DFT results

In2Al (I4/mcm) by DFT-PBEsol -> minimum optical phonon frequency ω_min at the Γ point (imaginary modes negative) 53.61 cm⁻¹, ab-plane electron-phonon resistivity at 300 K 9.476 μΩ cm, phonon-limited electrical resistivity ρc at 300 K 10.18 μΩ cm, electron-phonon coupling constant λ 0.746, electron MFP at 300 K 8.752 nm
dititanium nitride (#194) by DFT-PBEsol -> minimum optical phonon frequency ω_min at the Γ point (imaginary modes negative) -34.25 cm⁻¹
Ag2CuZn (#12) by DFT (r2SCAN) -> minimum optical phonon frequency ω_min at the Γ point (imaginary modes negative) 84.23 cm⁻¹
Pt2Cu2InSn (I4mm) by hybrid DFT (HSE06) -> minimum optical phonon frequency ω_min at the Γ point (imaginary modes negative) 74.76 cm⁻¹